First-principles data

Task: estimate the r2SCAN+rVV10 result for Pb2Sn2TeSe3 in Cm.
Answer: E_form -0.48 eV/atom

Q: What does LDA give for NiTiHfSi2 in Pmc2_1, no. 26 (remark: doubtful: it includes the strain energy of another functional's geometry)?
A: The E_form is -0.81 eV/atom.

Task: estimate the PBEsol result for PdTi2SiGe in Pmc2_1, no. 26.
Answer: E_form -0.78 eV/atom

Q: What does PET-OMat-S (machine-learned potential) give for SnGe2 in Imma, no. 74?
A: The E_form is 0.05 eV/atom.

Task: estimate the PET-OMAD-S (machine-learned potential) result for Pd5Se4 in P2_1/c, no. 14.
Answer: E_form -0.30 eV/atom

Task: estimate the WC result for VTiS3 in P2_1/m, no. 11 (remark: doubtful: it includes the strain energy of another functional's geometry).
Answer: E_form -1.38 eV/atom

Task: estimate the r²SCAN result for BaSrPtGe in R3m.
Answer: E_form -0.78 eV/atom

Task: estimate the PET-OMat-S+D3(BJ) (machine-learned potential) result for Sr2ZnAsBi in Cmc2_1, no. 36.
Answer: E_form -0.81 eV/atom

Task: estimate the HSE06 result for ordered KRhSe1.5S0.5 in Cm, no. 8.
Answer: E_form -0.93 eV/atom

Task: estimate the r²SCAN result for Bi4Sb2Se4S2Te3 in P-1, no. 2 (remark: doubtful: it includes the strain energy of another functional's geometry).
Answer: E_form -0.28 eV/atom

Task: estimate the PBEsol result for PdAs2O6 in P-31m (remark: doubtful: two programs disagree under PBEsol).
Answer: E_form -0.93 eV/atom

Task: estimate the OFR2 result for Au8Sc3Hf3 in Amm2, no. 38 (remark: doubtful: it includes the strain energy of another functional's geometry).
Answer: E_form -0.65 eV/atom

Task: estimate the PBEsol result for TaNbN2 in P-3m1.
Answer: E_form -1.19 eV/atom

Q: What does HSE06 give for AlKSe2 in C2/c, no. 15?
A: The E_form is -1.29 eV/atom.

Task: estimate the WC result for Ga2Ge2O7 in C2/c, no. 15 (remark: doubtful: it includes the strain energy of another functional's geometry).
Answer: E_form -1.71 eV/atom

Task: estimate the r²SCAN result for BiAgSrBa in F-43m, no. 216.
Answer: E_form -0.75 eV/atom

Q: What does LDA give for ScPtGe in Pnma (remark: doubtful: it includes the strain energy of another functional's geometry)?
A: The E_form is -1.12 eV/atom.

Task: estimate the MACE-MPA-0 (machine-learned potential) result for C2SiGe5 in Pm (remark: doubtful: it relaxed to a cell whose proportions differ from the given one's by over 8%).
Answer: E_form 0.36 eV/atom

Task: estimate the PBEsol result for Al3Pd12Nb in P4/mmm, no. 123.
Answer: E_form -0.62 eV/atom

Q: What does HSE06+D3(BJ) give for TeAsCl in P63mc (remark: doubtful: it includes the strain energy of another functional's geometry)?
A: The E_form is -0.32 eV/atom.

Task: estimate the r²SCAN result for Al5NiPdCa in Imm2, no. 44.
Answer: E_form -0.58 eV/atom

Task: estimate the r²SCAN result for PdIrNb2 in P4/mmm, no. 123.
Answer: E_form -0.47 eV/atom

Task: estimate the r2SCAN+D3(BJ) result for NbYN2O in Pmc2_1, no. 26.
Answer: E_form -2.15 eV/atom

Q: What does r²SCAN give for Ni6Pd2N in Fm-3m, no. 225?
A: The E_form is 0.06 eV/atom.